First-principles data

When an O atom (bonded to 3 Ga at 1.87 to 1.88 Å) in amorphous Ga2O3 (a-Ga2O3) (non-defective cell, melt-quench realization 8) is calculated with HSE06 on r2SCAN geometries (remark: such values missed their lab check; a learned potential made the glass), the ¹⁷O quadrupolar coupling constant C_Q is 5.54 MHz. When an ordered alloy with Cl on 1 of 8 N sites in TiN in Fm-3m, no. 225 (neutral Ti8N7Cl cell of symmetry Fm-3m, in tension along [100], other stresses relaxed) is calculated with r2SCAN meta-GGA, the lateral strain ε_lat parallel to [010] at 1% axial extension is -0.2 %, the lateral strain ε_lat parallel to [010] at 2.5% axial extension is -0.4 %, the lateral strain ε_lat parallel to [010] at 5% axial extension is -0.8 %, the lateral strain ε_lat parallel to [010] at 7.5% axial extension is -1.2 %, the lateral strain ε_lat parallel to [010] at 10% axial extension is -1.6 % and the lateral strain ε_lat parallel to [010] at 12.5% axial extension is -1.9 %. We ran transition-state theory on RPBE//r2SCAN+rVV10 on the reaction N-Ti(NH2)(NMe2)2* + NH3 → N-Ti(NH2)2(NMe2)* + HNMe2 (co-reactant's ligand exchange; following N-H* + Ti(NMe2)4 → N-Ti(NMe2)3* + HNMe2 and then N-Ti(NMe2)3* + NH3 → N-Ti(NH2)(NMe2)2* + HNMe2; the grafted Ti is bonded to one NH of the surface) on β-Si3N4(0001) surface with 6.0 NH2/nm² and 6.0 NH/nm² (computational cell spanning 1.50 nm^2) (remark: r2SCAN+rVV10 missed its lab check on barriers) and found that its log10 of the gas-surface reaction rate per available site (s⁻¹) at a reactant partial pressure of 1 Torr and 100 °C is -14.6, its log10 of the gas-surface reaction rate per available site (s⁻¹) at a reactant partial pressure of 1 Torr and 200 °C is -10.9, its log10 of the gas-surface reaction rate per available site (s⁻¹) at a reactant partial pressure of 1 Torr and 300 °C is -8.5 and its log10 of the gas-surface reaction rate per available site (s⁻¹) at a reactant partial pressure of 1 Torr and 400 °C is -6.8. We ran PBEsol on HSE06 geometries on Hf on Zr's site next to Ti on Zr's site in monoclinic ZrO2 in P21/c (charge -2, spin 1, about C1 symmetry, nucleus: O with 2 Zr at 1.98 to 2.06 Å and 1 Ti at 2.15 Å, 2.15 Å from the atom with the most spin) and found that its isotropic part of the ¹⁷O hyperfine tensor is 3.42 MHz, its ¹⁷O anisotropic HFCC A_aniso (A∥ = A_iso + 2A_aniso) is 0.52 MHz, its ¹⁷O NQCC is -0.94 MHz and its local spin population from Voronoi analysis is 0.038 electrons.